{"compound": "Li₁₆AuCu₃", "space_group": "#87", "method": "WC", "remark": "doubtful: it includes the strain energy of another functional's geometry", "enthalpy of mixing ΔH_mix from the I4/m end members AuLi₄ and CuLi₄ [meV atom⁻¹]": 0.308}